{"compound": "Q³ α-cristobalite SiO₂(101) surface (4.9 SiOH nm⁻²)", "system": "band of the skeletal bend at Al bonded to C and three O (mixed with the rock of CH3 bonded to C; one mode per cell) at the reacting site after the step O-SiMe3* + [AlMe2(OiPr)]2 → O-Al2Me3(OiPr)2* + SiMe4 (earlier: SiMe3(NMe2) binds at O-H and loses NMe2 as HNMe2), simulation cell of 1.6 nm²", "method": "rev-vdW-DF2", "remark": "not checked against measurements; the product may have lower forms; less sure, as it couples to atoms that were held", "IR intensity per cell with the field normal to the surface [km/mol]": 0.0}